First-principles data

[r2SCAN meta-GGA] CdSeSnTe in R3m, No. 160 (remark: doubtful): density of electronic states g(E) within roughly 0.2 eV on either side of the Fermi level = 0.086 states/eV per atom
[DFT-LDA] W4S3Se5 in P3m1, -2% biaxial strain in the (0001) plane: hole effective mass (harmonic mean over directions) = 1.028 mₑ